DFT results

amorphous In-Ga-Zn oxide (In:Ga:Zn = 3:1:1), H atom (neighbours Ga at 1.66 Å (which has 4 O), In at 1.99 Å (4 O); nearest O at 2.56 and 2.69 Å) at an O vacancy holding one H (charge +1; as H on metal; the missing O was bonded to 2 In and 1 Ga; nearest metals Ga at 1.8 Å, In at 2.1 Å, In at 2.6 Å, In at 3.2 Å and In at 3.7 Å) by LAK on r2SCAN geometries (remark: such values missed their lab check, which had only other elements; a learned potential made the glass) -> ²H quadrupole coupling constant C_Q 0.057 MHz, EFG asymmetry parameter η 0.54
amorphous multicomponent oxide with In, Ga and Zn cations in a mole ratio of 1:3:2, H atom (neighbours Zn at 1.62 Å (which has 3 O), Ga at 1.84 Å (3 O); nearest O at 2.48 and 2.67 Å) at an O vacancy holding one H (charge -1; as H on metal; the missing O was bonded to 2 Ga and 1 Zn; nearest metals Ga at 1.5 Å, Ga at 1.7 Å, Zn at 2.3 Å, Ga at 3.2 Å and Ga at 3.3 Å) by HSE06 on r2SCAN geometries (remark: such values missed their lab check, which had only other elements; a learned potential made the glass; metals trap two of the electrons, and in HSE06 such forms are almost never as stable as charge +1) -> ²H quadrupole coupling constant C_Q 0.072 MHz, EFG asymmetry parameter η 0.23
amorphous multicomponent oxide with In, Ga and Zn cations in a mole ratio of 1:2:1, H atom (neighbours Zn at 1.61 Å (which has 4 O), Ga at 1.76 Å (3 O); nearest O at 2.53 and 2.68 Å) at an O vacancy holding one H (charge -1; as H on metal; the missing O was bonded to 2 Ga and 1 Zn; nearest metals Ga at 1.4 Å, Ga at 2.1 Å, Zn at 2.6 Å, Ga at 2.9 Å and Ga at 3.1 Å) by LAK on r2SCAN geometries (remark: such values missed their lab check, which had only other elements; a learned potential made the glass; it may ionize in a larger cell; metals trap two of the electrons, and in HSE06 such forms are almost never as stable as charge +1) -> ²H quadrupole coupling constant C_Q 0.079 MHz, EFG asymmetry parameter η 0.14
non-crystalline Ga-Zn oxide of metal composition Ga:Zn = 5:1, H atom (of a hydroxyl; nearest O at 0.973 and 2.38 Å; its O has Ga at 1.99 Å (which has 5 O), Zn at 2.07 Å (5 O), Zn at 2.16 Å (3 O)) at interstitial H (charge -1; as a hydroxyl; nearest metals Zn at 2.5 Å, Ga at 2.5 Å, Zn at 2.6 Å, Ga at 2.8 Å and Ga at 3.0 Å) by LAK on r2SCAN geometries (remark: such values missed their lab check, which had only other elements; a learned potential made the glass; metals trap two of the electrons) -> ²H quadrupole coupling constant C_Q 0.275 MHz, EFG asymmetry parameter η 0.03
amorphous In-Ga oxide (In:Ga = 1:2), H atom (of a hydroxyl; nearest O at 1.003 and 1.65 Å; its O has Ga at 1.91 Å (which has 5 O), Ga at 2.07 Å (5 O), In at 2.31 Å (6 O)) at interstitial H (charge +1; as a hydroxyl; nearest metals Ga at 2.3 Å, Ga at 2.5 Å, Ga at 2.6 Å, In at 2.8 Å and In at 2.9 Å) by r2SCAN meta-GGA (remark: such values missed their lab check, which had only other elements; a learned potential made the glass) -> ²H quadrupole coupling constant C_Q 0.181 MHz, EFG asymmetry parameter η 0.02
amorphous multicomponent oxide with In, Ga and Zn cations in a mole ratio of 1:4:1, H atom (neighbours Zn at 1.70 Å (which has 3 O), Ga at 1.80 Å (3 O); nearest O at 2.45 and 2.62 Å) at an O vacancy holding one H (charge -1; as H on metal; the missing O was bonded to 2 Ga and 1 Zn; nearest metals Ga at 1.3 Å, Ga at 1.7 Å, Zn at 2.1 Å, Ga at 3.0 Å and Ga at 3.5 Å) by r2SCAN meta-GGA (remark: such values missed their lab check, which had only other elements; a learned potential made the glass; metals trap two of the electrons, and in HSE06 such forms are almost never as stable as charge +1) -> ²H quadrupole coupling constant C_Q 0.048 MHz, EFG asymmetry parameter η 0.57
amorphous multicomponent oxide with In, Ga and Zn cations in a mole ratio of 2:3:1, H atom (neighbours Zn at 1.65 Å (which has 3 O), Zn at 1.68 Å (3 O); nearest O at 2.54 and 2.79 Å) at an O vacancy holding one H (charge +1; as H on metal; the missing O was bonded to 1 In, 1 Ga and 2 Zn; nearest metals Zn at 1.9 Å, Zn at 2.0 Å, Ga at 2.1 Å, In at 2.4 Å and In at 3.3 Å) by HSE06 on r2SCAN geometries (remark: such values missed their lab check, which had only other elements; a learned potential made the glass; the sign means little, as η is near 1) -> ²H quadrupole coupling constant C_Q -0.043 MHz, EFG asymmetry parameter η 0.95
non-crystalline Ga-Zn oxide of metal composition Ga:Zn = 2:1, H atom (of a hydroxyl; nearest O at 1.015 and 1.61 Å; its O has Ga at 1.88 Å (which has 4 O), Ga at 1.88 Å (4 O)) at interstitial H (charge +1; as a hydroxyl; nearest metals Ga at 2.4 Å, Ga at 2.6 Å, Zn at 2.6 Å, Ga at 2.6 Å and Zn at 3.2 Å) by r2SCAN meta-GGA (remark: such values missed their lab check, which had only other elements; a learned potential made the glass) -> ²H quadrupole coupling constant C_Q 0.162 MHz, EFG asymmetry parameter η 0.12
amorphous In-Zn oxide (In:Zn = 5:1), H atom (of a hydroxyl; nearest O at 1.018 and 1.55 Å; its O has In at 2.10 Å (which has 5 O), In at 2.23 Å (5 O), In at 2.36 Å (6 O)) at an O vacancy holding two H (charge +2; as one H on metal and a hydroxyl; the missing O was bonded to 2 In and 1 Zn; nearest metals Zn at 1.9 Å, In at 2.3 Å, In at 2.5 Å, Zn at 2.7 Å and In at 3.4 Å) by r2SCAN meta-GGA (remark: such values missed their lab check, which had only other elements; a learned potential made the glass) -> ²H quadrupole coupling constant C_Q 0.153 MHz, EFG asymmetry parameter η 0.08